formula & case & functional & remark & result \\
\hline
a free-standing (211) film of 5 cation layers cut from antipolar orthorhombic (Pbca) ZrO2 & indexed on a 10.1 × 5.3 × 5.1 Å cell, with 4 H2O taken up on each face per 91 Å² cell & r2SCAN+rVV10 & not checked against measurements & cation Bader charge averaged over cation layer 1 on both sides (layer 1 = outermost) 2.67 e; cation Bader charge averaged over cation layer 2 on both sides (layer 1 = outermost) 2.68 e; cation Bader charge averaged over cation layer 3 on both sides (layer 1 = outermost) 2.68 e \\
M-phase (P21/c) Hf$_{0.5}$Zr$_{0.5}$O$_2$ (010) film with 6 layers of metal ions and vacuum on both sides & Hf and Zr on alternate atomic planes, top and bottom surfaces each with 1 O exchanged for 1 NH per 27 Å² cell & r2SCAN+rVV10 & not checked against measurements & cation Bader charge averaged over cation layer 1 on both sides (layer 1 = outermost) 2.58 e; cation Bader charge averaged over cation layer 2 on both sides (layer 1 = outermost) 2.65 e; cation Bader charge averaged over cation layer 3 on both sides (layer 1 = outermost) 2.66 e \\
M-phase (P21/c) HfO$_2$ (110) film with 8 layers of metal ions and vacuum on both sides & H$_2$O uptake: 2 per 38 Å² per face & r2SCAN+rVV10 & not checked against measurements & cation Bader charge averaged over cation layer 1 on both sides (layer 1 = outermost) 2.64 e; cation Bader charge averaged over cation layer 2 on both sides (layer 1 = outermost) 2.66 e; cation Bader charge averaged over cation layer 3 on both sides (layer 1 = outermost) 2.65 e; cation Bader charge averaged over cation layer 4 on both sides (layer 1 = outermost) 2.65 e \\
a free-standing (100) film of 5 cation layers cut from α-PbO2-type (Pbcn) TiO2 & indexed on a 4.5 × 5.5 × 4.9 Å cell, bare & r2SCAN+rVV10 & not checked against measurements & cation Bader charge averaged over cation layer 1 on both sides (layer 1 = outermost) 2.24 e; cation Bader charge averaged over cation layer 2 on both sides (layer 1 = outermost) 2.35 e; cation Bader charge averaged over cation layer 3 on both sides (layer 1 = outermost) 2.36 e \\
free-standing rock-salt (Fm-3m) MgO(100) slab with 9 cation layers & clean surface & r2SCAN+rVV10 & not checked against measurements & cation Bader charge averaged over cation layer 1 on both sides (layer 1 = outermost) 1.68 e; cation Bader charge averaged over cation layer 2 on both sides (layer 1 = outermost) 1.67 e; cation Bader charge averaged over cation layer 3 on both sides (layer 1 = outermost) 1.67 e; cation Bader charge averaged over cation layer 4 on both sides (layer 1 = outermost) 1.67 e; cation Bader charge averaged over cation layer 5 on both sides (layer 1 = outermost) 1.67 e \\
(100)-cut slab of θ-Al$_2$O$_3$ (C2/m) with 6 cationic layers and vacuum on both sides & Miller indices referred to a 11.8 × 2.9 × 5.6 Å cell, 2×1 surface cell, 2 HF adsorbed per 33 Å² cell on each surface & r2SCAN+rVV10 & not checked against measurements & cation Bader charge averaged over cation layer 1 on both sides (layer 1 = outermost) 2.51 e; cation Bader charge averaged over cation layer 2 on both sides (layer 1 = outermost) 2.50 e; cation Bader charge averaged over cation layer 3 on both sides (layer 1 = outermost) 2.51 e \\